DFT results

Compound & Symmetry & Case & Theory & Remark & Result \\
\hline
LiPtIn2 & Fm-3m & r2SCAN structure & DFT-HSE06 & - & ballistic conductance per area (across the (001) plane) 0.628 ×10¹⁵ S/m²; ballistic conductance per area (across the (110) plane) 0.611 ×10¹⁵ S/m²; ballistic conductance per area (across the (111) plane) 0.642 ×10¹⁵ S/m² \\
OH-terminated amorphous SiO$_{2}$ (4.1 OH nm⁻²) & - & MoF6 adsorbed on a full inhibitor layer of ethanol (bound by EtOH + OH* → C2H5O* + H2O; 3.4 per nm²), less one molecule per cell,, surface cell area 1.45 nm² & r²SCAN+rVV10 & one patch of a glass that a learned potential made; the slab has a lower form & shortest distance from the molecule's F to the surface's Si 3.29 Å; height of the precursor's Mo above the undisturbed layer's top heavy atom 1.4 Å; net Bader charge of the adsorbed molecule -0.04 e \\
amorphous InGaZnO4 of low density (5.53 g/cm³) & - & Zn atom (bonded to 4 O; 3.46 Å from the defect) at interstitial H (charge -1; as a hydroxyl; nearest metals Zn at 2.4 Å, Zn at 2.4 Å, Ga at 2.5 Å, In at 2.9 Å and Ga at 2.9 Å) & DFT-r2SCAN & not checked against measurements; a learned potential made the glass; metals trap two of the electrons, and in HSE06 such forms are almost never as stable as charge +1; includes a lasting rearrangement of the glass; without the cell's charged background, about 0.2 eV higher per unit of positive charge; with the core hole its sign may differ & initial-state Zn 1s binding-energy shift (relative to its element's mean in the defect-free film) -0.08 eV; initial-state Zn 1s binding-energy shift (relative to the same atom without the defect) 0.07 eV \\
In-Ga-Zn oxide (amorphous, 1:1:2 metal atomic ratio) & - & O atom (neighbours Zn at 1.95 Å (which has 4 O), Ga at 1.98 Å (5 O), Zn at 2.08 Å (4 O), In at 2.48 Å (6 O)), defect-free quenched configuration #6 & LAK ΔSCF on r²SCAN geometries & not checked against measurements; a learned potential made the glass & core-level O 1s binding-energy shift (relative to its element's mean in the defect-free film) -0.34 eV \\
the reaction CF2CCHCCF* → CCCHCCF2* + F* on Al-terminated θ-CuAl2(001) & - & - & optB88-vdW//rev-vdW-DF2 & the same calculation in rev-vdW-DF2 missed its lab check; the saddle has no imaginary mode on a rigid slab; the saddle is mainly another motion than the bond's breaking & activation barrier from the adsorbed reactant 0.09 eV; energy of the transition state relative to the gas-phase reactant -4.58 eV \\
180° domain wall on the (100) plane in tetragonal PbTi$_{0.750}$Zr$_{0.250}$O$_{3}$ & - & one random 180-site configuration & LDA on r²SCAN+rVV10 geometries & not checked against measurements & wall energy 165 mJ/m² \\
gallium phosphide & F-43m, cubic & glide on (111) with slip vector 1/6[11-2], glide set, n-type, free carriers 10×10²⁰ /cm³ & DFT-r2SCAN & - & slip vector length 2.226 Å \\
gas-phase dissociative electron attachment e⁻ + InMe(PH3) → In(PH3)⁻ + CH3 & - & - & CCSD(T)//ωB97X-D3(BJ) & not checked against measurements & thermochemical threshold energy at 0 K 1.93 eV \\
gas-phase reaction of CuI with SiH$_{2}$Cl$_{2}$ giving the oxidative-addition product CuH(SiHCl$_{2}$)I & - & - & r²SCAN-D4 on a saddle from the learned potential OrbMol-v2 & not checked against measurements; DFT didn't confirm this saddle & transition-state electronic energy relative to the separated reactants (triplet path) 188.4 kJ/mol \\
the gas-phase reaction SiBr(OMe)3 → SiBr(OMe)2 + OMe & - & - & r²SCAN-D4//PBE0-D3(BJ) & not checked against measurements & bond dissociation enthalpy at 298 K 466.7 kJ/mol \\
bare W(110) & - & ordered monolayer of the carboxylic acid C12H24O2 (R-COOH → RCOO* + ½ H2, R = undecyl), 4.72 molecules per nm², 1 per cell & rev-vdW-DF2 & this kind of calculation missed its lab check; such tilts were far too large & tilt of the tails from the surface normal 33 degrees \\
gas-phase dissociative electron attachment e⁻ + HfCl2(OtBu) → HfCl(OtBu) + Cl⁻ & - & - & r²SCAN-D4//ωB97X-D3(BJ) & not checked against measurements; the spin-orbit correction may lower a closed shell slightly too much & thermochemical threshold energy at 0 K 1.87 eV \\
fourth intermediate in the aqueous cleavage of the Si-N bond of Si(NH2)2-NH in the ring Si(NH2)2NH(SiH2NH)2 (a cluster model of silicon nitride) by HF with H3O⁺ & - & 3 further explicit waters, etchant at 1 mol/L, its parts already together, associative path; at this point: adduct & ωB97M-V/SMD//B3LYP-D4 & - & Si-N Wiberg bond order (bond to the leaving group) 0.46; intrinsic atomic orbital charge on the central Si 1.77 e; intrinsic atomic orbital charge on the leaving N -0.94 e \\
clean 2×1-reconstructed Si(001) surface & - & band of the Si-H stretch of SiH bonded to three Si (one mode per cell) at the reacting site after the step GeH4(g) → GeH3* + H* (at the two atoms of one dimer (bare Si and bare Si)), 2.4 nm² surface cell & r²SCAN+rVV10 & the product may have lower forms & harmonic wavenumber 2161 cm-1; anharmonic wavenumber (Morse estimate) 2080 cm-1; harmonic wavenumber with D in place of H 1554 cm-1 \\
aluminum-doped tetragonal Hf$_{0.5}$Zr$_{0.5}$O$_{2}$ (space group P42/nmc) with Al on 6.25% of its cation sites and compensating vacancies on 1.56% of its O sites & - & coherent with the (001) plane of the polar phase at -1% biaxial strain, in its own most stable orientation, one SQS supercell (Hf$_{15}$Zr$_{15}$Al$_{2}$O$_{63}$) & r²SCAN+rVV10 & not checked against measurements & mean optical permittivity 4.80 \\
tetragonal (P42/nmc) Hf0.5Zr0.5O2 with uncompensated vacancies on 3.12% of the O sites & - & clamped to the polar phase's (001) plane at 0% biaxial strain, in its own lowest orientation, one quasi-random Hf16Zr16O62 cell & DFT-PBEsol & the same calculation in r2SCAN+rVV10 missed its lab check & mean static permittivity (at fixed strain) 74.8; static permittivity normal to the film (at fixed strain, with its fourfold axis in the film's plane) 105.0; lowest principal static permittivity (at fixed strain) 19.0; middle principal static permittivity (at fixed strain) 99.3; highest principal static permittivity (at fixed strain) 106.0 \\